Calculated properties

Formula; Symmetry; Case; Method; Remark; Result; experiment
trigonal K2B2P2O7; P-3m1; -; r2SCAN+rVV10; -; ΔHf -2.25 eV per atom; -
rhombohedral Li2BiSe2Br; R3m; -; PBEsol, quasi-harmonic to first order; -; "mean linear CTE (300–1000 K, PBEsol) 19.1 ppm/°C; mean linear thermal expansivity at 300 K calculated with the PBEsol functional 17.7 ppm/°C; thermodynamic Gruneisen parameter γth from PBEsol at T = 300 K 1.01; PBEsol thermal pressure coefficient at 300 K 1.53 MPa/K"; -
rhombohedral RbVF6; R-3; -; HSE06; -; calculated direct band gap 5.19 eV; -
cubic K2TaSbO6; Fm-3m; temperature: 300, grain: 20; r2SCAN; -; "maximum directional lattice thermal conductivity at 300 K from the Boltzmann transport equation with r2SCAN 18.24 W m-1 K-1; κL (avg., isotopically pure, 300 K, r2SCAN-BTE) 18.42 W m-1 K-1; four-phonon (4ph) share of scattering among the phonons responsible for heat transport at 300 K from the Peierls–Boltzmann equation in r2SCAN 8 %; phonon mean free path at which the normalized cumulative κL reaches 0.5 (BTE with r2SCAN, T = 300 K) 39.8 nm"; -
triclinic LiTlBeCl6; P1; -; r2SCAN+rVV10; -; "wavenumber of the softest optical phonon 54 1/cm; frequency of the highest optical mode at the Γ point (LO–TO splitting included) 562 1/cm; summed width of the hyperbolic frequency windows 278 1/cm; frequency of the softest polar mode 54 1/cm"; -
tetragonal MgHgIn; P4mm; -; r2SCAN; -; "hyperbolic window width ΔE 0.00 eV; chroma C* 1; CIE L* 96; CIELAB a* 0.00; CIELAB b* 1; smallest principal plasma frequency ħω_p 5.97 eV"; -
RaPdH2; P3121; -; r2SCAN; -; calculated band gap Eg 0.38 eV; -
CaBe(CO3)2; C2; -; HSE06; -; calculated direct band gap 7.60 eV; -
NaTl2Sn; Fm-3m; -; r2SCAN; -; ΔHf -0.09 eV per atom; -
tetragonal lithium calcium germanate; I-42m; -; r2SCAN, of the electrons alone, at long wavelengths; -; "index of refraction 1.767; optical anisotropy Δn 0.012"; -
orthorhombic PdSiS; Pca21; -; r2SCAN+rVV10; -; "wavenumber of the softest optical phonon 132 1/cm; frequency of the highest optical mode at the Γ point (LO–TO splitting included) 478 1/cm"; -
NaTi2NbS6; P-31m; -; r2SCAN+rVV10; -; volume 20.9 Å3/atom; -
CsLuO2; P63/mmc; temperature: 300; Boltzmann equation in PET-MAD (on a structure that the potential relaxed and DFT didn't); -; "isotropic average of the lattice thermal conductivity κl at 300 K from MLP-based BTE calculations 8.00 W m-1 K-1; maximum directional lattice thermal conductivity κ_lat at T = 300 K (BTE with MLIP force constants) 9.60 W m-1 K-1; κL along the lowest-κ direction at 300 K (MLIP, BTE) 4.90 W m-1 K-1; κL,max/κL,min at 300 K (MLIP, BTE) 1.96; direction-averaged LTC in the isotopically pure limit at 300 K (MLP-based phonon BTE) 8.00 W m-1 K-1; average fractional linewidth Γ/ω at T = 300 K from the phonon BTE with an ML potential 2.4 %"; -
Li2TaP2; P-3m1; -; r2SCAN; -; calculated band gap Eg 0.00 eV; -
anticotunnite dicesium selenide; -; -; HSE06+D3; -; "calculated direct band gap 3.05 eV; density ρ 4.64 g cm⁻³; energy relative to competing phases -172 meV atom⁻¹"; Cs2Se (phase not stated): density = 4.39 g/cm³ (pycnometric)
cubic URu3C; Pm-3m; wavelength: 633, thickness: 10; PBEsol; -; "⟨σ_abs⟩/V over the 400–700 nm band for a small sphere in H₂O 8.6 μm² per μm³; ⟨σ_abs⟩/V over the 700–1350 nm band for a small sphere in H₂O 5.1 μm² per μm³; average interband ε2 from 800 to 2500 nm 47.2"; -
tetragonal La4AsO4I; P4/mmm; -; r2SCAN+rVV10; -; net magnetization 0.00 Bohr magnetons per atom; -
monoclinic bismuth orthoborate; Cc; -; HSE06; -; calculated direct band gap 4.82 eV; -
cubic WSI; F-43m; -; r2SCAN; -; net magnetization 0.00 Bohr magnetons per atom; -
orthorhombic NaAuS; Cmcm; -; r2SCAN+rVV10; -; "density ρ 6.25 g cm⁻³; energy of cohesion 3.39 eV per atom"; -
rhombohedral Na5LiAl2F12; R3; -; r2SCAN; without LO-TO splitting; top zone-centre optical mode 681 1/cm; -
orthorhombic InTiNbN4; Cmc21; -; r2SCAN; -; "optical permittivity ε_opt 13.68; min. optical phonon freq. (Γ point) -152 1/cm; frequency of the highest optical mode at the Γ point (LO–TO splitting included) 753 1/cm"; -
cubic Cs2MgSiCl6; Fm-3m; -; r2SCAN+rVV10; -; net magnetization 0.00 Bohr magnetons per atom; -
trigonal RaAcAu3Pb; P3m1; -; PBEsol; -; ΔHf -0.65 eV per atom; -